Task: estimate the r²SCAN+rVV10 result for a C atom (in C4F6; bonded to 2 F and C, and to C of the surface) of reacted hexafluorobutadiene (turned into C5H3F6 (with CH3 from the slab, on Si)) on α-cristobalite SiO2(101) with 4.9 Si-CH3 per nm² (coverage 0.61 per nm²) (remark: other products may be lower).
Answer: distance from C to its nearest bonded F neighbour 1.37 Å, length of the longest carbon–fluorine bond 1.38 Å, C-C bond distance 1.54 Å, distance from C to the surface C atom it is bonded to 1.50 Å and height h above the top non-H atom of the adsorbate-free slab 0.6 Å

Task: estimate the rev-vdW-DF2 result for the SiHBr/Mo(321) adsorption system (remark: this method missed its lab check; some starts fell apart, so it may be short-lived).
Answer: E_f [SiH4(g)/HBr(g)/H2(g) reference] -3.25 eV

Q: What does ωB97M-V/C-PCM//B3LYP-D4 give for the aqueous cleavage of the Si-Si bond of Si(SiH3)(SnH3)(OH)-SiH3 (a cluster model of SiGeSn) by F⁻ (3 further explicit waters, etchant at 1 mol/L, associative path) (remark: this method missed its lab check)?
A: The G_rel of the reactant complex (RC) at 25 °C, with the infinitely separated reactants set to zero is 23.2 kJ/mol, the ΔG‡(TS1) vs. separated reactants (Si–F formation, 25 °C) is 30.3 kJ/mol, the Gibbs energy change from the separated reactants to the first intermediate (adduct) at 25 °C is 5.0 kJ/mol, the ΔG(TS2, Si–Si cleavage) vs. separated reactants at 25 °C is 62.6 kJ/mol, the relative Gibbs energy ΔG of INT2 (bond cleaved, incoming group bound to the central atom, 25 °C, separated reactants as zero) is 53.0 kJ/mol and the TS3 free energy referenced to the free reactants (H transfer, 25 °C) is 54.2 kJ/mol.

Q: What does rev-vdW-DF2 on r²SCAN+rVV10 geometries give for single Cd atom on free-standing graphene with a six-atom vacancy (one ring removed) whose 6 edge atoms are substituted by O (remark: not checked against measurements)?
A: The trans-sheet penetration energy barrier measured from the as-landed position is 0.75 eV.

Q: What does r²SCAN+rVV10 give for the etch step (*Si)3SiH + CF3(g) → (*Si)3Si• + CHF3(g) (CF3• taking H) on Si(111) surface with each topmost Si atom bonded to one H atom (1.15 nm² surface cell) (remark: this method missed its lab check on barriers; no saddle was found; semilocal DFT tends to lower or remove radicals' barriers; the barrier from the intact adsorbed state is unknown)?
A: The E_act (measured from the beginning of the reaction pathway) is 0.00 eV and the overall activation energy (maximum energy rise from any state to any later state, desorption included) is 0.16 eV.

Task: estimate the HSE06 on r²SCAN geometries result for an O atom (neighbours Ga at 1.98 Å (which has 5 O), Zn at 2.01 Å (4 O), In at 2.11 Å (5 O), In at 2.53 Å (6 O); 2.36 Å from the defect) at interstitial H (charge 0; as H on metal; nearest metals Zn at 1.7 Å, Ga at 2.4 Å, In at 2.7 Å, Zn at 2.8 Å and Ga at 2.9 Å) in amorphous InGaZnO4 (remark: a learned potential made the glass; the structure isn't a minimum in HSE06; this form is never the stable one in HSE06).
Answer: ¹⁷O isotropic hyperfine coupling constant -62.0 MHz, ¹⁷O HFC tensor principal value of least magnitude -34.0 MHz, ¹⁷O hyperfine tensor eigenvalue of second-largest magnitude -34.0 MHz and oxygen-17 principal hyperfine parameter A of largest magnitude -117 MHz

Task: estimate the HSE06-D3(BJ)//r²SCAN+rVV10 result for the etch step (*Si)2SiF2 + HF(g) + H2O(g) → (*Si)SiF3 + *SiH + H2O(g) (HF breaking the Si-Si back bond, with H2O as the proton's relay; once the site has reacted with 1 HF) on Si0.5Ge0.5(100)-(2×1), with one H on each dimer atom (at the Si that starts bonded to F at 1.60, F at 1.61, Si at 2.34 and Si at 2.35 Å, whose 2.35 Å bond breaks, 1.22 nm² cell) (remark: its k-points omit Γ, so the gap may be too wide; one random arrangement of the alloy).
Answer: computed thin-slab energy gap before the reaction step, taking surface states into account 2.11 eV, E_HOMO − E_vac of the slab before reaction -5.45 eV, vacuum-aligned LUMO level of the starting slab -3.34 eV, computed electronic band gap of the thin slab in the transition structure, with surface states included 1.97 eV, computed band gap Eg of the thin slab after reaction (surface states included, any gas-phase product removed) 2.21 eV and highest occupied energy level of the slab relative to vacuum after the reaction step and removal of any gaseous product -5.58 eV

Task: estimate the r²SCAN ΔSCF on HSE06 geometries result for a Si atom (bonded to 5 O at 1.66 to 1.81 Å; 1.8 Å from the defect's centre; 3.9 Å into the amorphous SiO2 from the interface) at an O dangling bond (backed by one Si) (charge -1; 3.1 Å into the amorphous SiO2 from the interface) in a stack of Si(001)–SiO2 interface model 4 (remark: atoms' shifts narrowly missed their lab check; one small model of the interface; the frozen core made Si's shifts 12% too large in test molecules).
Answer: Si 2p binding energy shift with respect to the same atom without the defect -1.04 eV